Calculated properties

crystal	system	functional	remark	initial-state O 1s binding-energy shift (relative to its element's mean in the defect-free film) [eV]	initial-state O 1s binding-energy shift (relative to the same atom without the defect) [eV]
InGaZnO4 (amorphous)	O atom (neighbours Ga at 1.85 Å (which has 5 O), Zn at 2.02 Å (4 O), In at 2.09 Å (4 O); 3.32 Å from the defect) at an O vacancy holding two H (charge 0; as two H on metals; the missing O was bonded to 2 In and 1 Ga; nearest metals In at 2.0 Å, Ga at 2.0 Å, In at 2.9 Å, Ga at 3.6 Å and Ga at 3.9 Å)	r2SCAN	not checked against measurements; a learned potential made the glass; includes a lasting rearrangement of the glass; with the core hole its sign may differ	-0.33	0.55